ZrHfO₄ (Pc), interstitial O, polar orthorhombic phase, Hf and Zr in alternate (001) planes, charge -2, C1 symmetry
functional: RPBE at r²SCAN's lattice
mean separation of the defect's oxygen atom from 2 neighbouring zirconium atoms: 2.092 angstrom